Simulation summary

| Compound | Symmetry | System | Functional | Work function [eV] |
|---|---|---|---|---|
| Ti2Co7(110) surface | Fmmm | - | r²SCAN | 4.40 |
| Ti3NbAl2 | P-3m1 | (02-21) surface | r²SCAN | 3.66 |
| Hf3C2(102) surface | Fddd | - | r²SCAN | 3.27 |
| GdCo3B2(10-11) surface | P6/mmm | - | r²SCAN | 3.84 |
| InGe2Sb(101) surface | I-42d | - | PBEsol | 4.14 |
| Sc3PN | Pnma | (301) surface | r²SCAN | 2.98 |
| SmMn2Ge2(112) surface | I4/mmm | - | r²SCAN | 4.15 |
| Na6LiBa2 | C2/m | (001) surface | r²SCAN+rVV10 | 2.83 |
| Sc4BS3(201) surface | Cmmm | - | r²SCAN+rVV10 | 3.34 |
| Ti4Nb3Mo2(010) surface | P-1 | - | PBEsol | 4.56 |
| Nb5ZnSb2(001) surface | I4/mcm | - | r²SCAN | 3.91 |
| HfAsTe(011) surface | Immm | - | r²SCAN+rVV10 | 5.01 |